DFT results

## CdSnSiO5 (C2/c), Ga substituting for Si, 1 in 4
BLYP results
net spin moment of the cell: 1 μB
largest spin moment on one atom: 0.218 μB

## LaAlGe2 (Cmcm)
r²SCAN+SOC results
calculated band gap: 0.0 eV